Calculated properties

## C (Fd-3m), Na on C's site, charge -1, spin 1, about C2v symmetry, nucleus: Na with 12 C at 1.87 to 2.57 Å, part of the defect, 1.87 Å from the atom with the most spin
r2SCAN on HSE06 geometries results
e²qQ/h for ²³Na: -8.43 MHz
atomic spin population (Voronoi partitioning): 0.102 electrons

## wurtzite ZnO (P63mc), Na on Zn's site next to S on O's site, charge 0, spin 1/2, about C3v symmetry, nucleus: Na with 4 O at 2.13 to 2.54 Å and 1 S at 2.60 Å, part of the defect, 2.6 Å from the atom with the most spin
PBEsol on HSE06 geometries results
remark: this charge is never the stable one; not a gapped ground state in this method
e²qQ/h for ²³Na: 5.60 MHz
atomic spin population (Voronoi partitioning): 0.012 electrons